DFT results

With PBEsol on r2SCAN geometries, we obtain for the recoil ejection of SiO(CH3) from the surface of α-cristobalite SiO$_2$(101) with 4.9 OCH$_3$ per nm² (kick along the outward normal to the group SiO(CH3) as a whole, which has 3 Si-O bonds to the surface and whose Si lies 3.33 Å below the highest atom, 1.63 nm² cell at 0 K) (remark: not checked against measurements) a ΔE for removal of neutral SiO(CH$_3$) to infinity (all atoms frozen) of 15.99 eV.

With RPBE on r2SCAN geometries, we obtain for the recoil ejection of F from the surface of hydroxylated monoclinic HfO$_2$(-111) surface carrying 2.3 terminal and 2.3 bridging OH per nm², modified by F substitution of OH at 3.1 per nm² (kick along the outward normal to the F atom, which has 2 F-Hf bonds to the surface and lies 1.11 Å below the highest atom, 1.31 nm² cell at 0 K) (remark: not checked against measurements) a neutral F removal energy at frozen geometry of 6.88 eV.

Calculations on the recoil ejection of MoH2 from the surface of clean Mo(110) surface after addition of 28.6 H/nm² (kick along the outward normal to the group MoH2 as a whole, which has 6 Mo-Mo and 5 Mo-H bonds to the surface and whose Mo lies 1.59 Å below the highest atom, 0.84 nm² cell at 0 K) with PBEsol on r2SCAN geometries (remark: the same calculation in r2SCAN missed its lab check on differences between elements' cohesive energies) yield a ΔE for removal of neutral MoH$_2$ to infinity (all atoms frozen) of 8.44 eV.

Calculations on the recoil ejection of F from the surface of clean Ru(0001) surface after addition of 1.3 F/nm² (kick along the outward normal to the F atom, which has 3 F-Ru bonds to the surface and is outermost, 0.76 nm² cell at 0 K) with RPBE on r2SCAN geometries (remark: the same calculation in r2SCAN missed its lab check on differences between elements' cohesive energies) yield a neutral F removal energy at frozen geometry of 3.82 eV.

Calculations on the recoil ejection of Mo from the surface of MoS$_2$ monolayer with S partially exchanged for O (8.6 × 10¹⁴ cm⁻²) (kick along the outward normal to the Mo atom, which has 3 Mo-S and 3 Mo-O bonds to the surface and lies 1.63 Å below the highest atom, 1.40 nm² cell at 0 K) with HSE06 on r2SCAN geometries (remark: not checked against measurements) yield a neutral Mo removal energy at frozen geometry of 13.77 eV.

With RPBE on r2SCAN geometries, we obtain for the recoil ejection of Si from the surface of Si(111), with one Cl on each top Si atom (kick along the outward normal to the Si atom, which has 4 Si-Si bonds to the surface and lies 2.83 Å below the highest atom, 1.15 nm² cell at 0 K) (remark: the same calculation in r2SCAN missed its lab check on differences between elements' cohesive energies) a neutral Si removal energy at frozen geometry of 8.02 eV.

With PBEsol on r2SCAN geometries, we obtain for the recoil ejection of H from the surface of (100)-oriented Si$_{0.5}$Ge$_{0.5}$ (2×1 surface reconstruction, termination of 1 H/dimer atom) (kick 25° from the outward normal at a random open azimuth to the H atom, which has 1 H-Ge bond to the surface and is outermost, 1.22 nm² cell at 0 K) (remark: not checked against measurements) a neutral H removal energy at frozen geometry of 3.16 eV.

With r2SCAN+rVV10 on r2SCAN geometries, we obtain for the recoil ejection of H from the surface of Ge(100)-(2×1) with one SH–H pair on every dimer, SH all on the same side of the row (kick along the outward normal to the H atom, which has 1 H-S bond to the surface and is outermost, 1.28 nm² cell at 0 K) (remark: the same calculation in r2SCAN missed its lab check on differences between elements' cohesive energies) a neutral H removal energy at frozen geometry of 3.71 eV.

With r²SCAN, we obtain for the recoil ejection of AlF from the surface of initially bare Al(100), then modified (added F: 9.4 per nm²) (kick along the outward normal to the group AlF as a whole, which has 4 Al-F bonds to the surface and whose Al lies 2.09 Å below the highest atom, 1.27 nm² cell at 0 K) (remark: this method missed its lab check on differences between elements' cohesive energies) a ΔE for removal of neutral AlF to infinity (all atoms frozen) of 7.38 eV.

Calculations on the recoil ejection of C from the surface of 4H-SiC(0001), with one OH on each top Si atom (kick along the outward normal to the C atom, which has 4 C-Si bonds to the surface and lies 2.67 Å below the highest atom, 0.98 nm² cell at 0 K) with r²SCAN (remark: not checked against measurements) yield a neutral C removal energy at frozen geometry of 13.53 eV.

With PBEsol on r2SCAN geometries, we obtain for the recoil ejection of AlF2 from the surface of rearranged amorphous Al$_2$O$_3$ with OH, then modified by adding 5.4 HF per nm² (kick along the outward normal to the group AlF2 as a whole, which has 2 Al-O and 1 Al-F bonds to the surface and whose Al lies 1.29 Å below the highest atom, 1.11 nm² cell at 0 K) (remark: not checked against measurements; a learned potential made the glass) a ΔE for removal of neutral AlF$_2$ to infinity (all atoms frozen) of 9.16 eV.

Calculations on the recoil ejection of F from the surface of GaN (10-10) bearing one F on every topmost Ga atom and one H on every topmost N atom (kick along the outward normal to the F atom, which has 1 F-Ga bond to the surface and is outermost, 0.99 nm² cell at 0 K) with RPBE on r2SCAN geometries (remark: not checked against measurements) yield a neutral F removal energy at frozen geometry of 5.40 eV.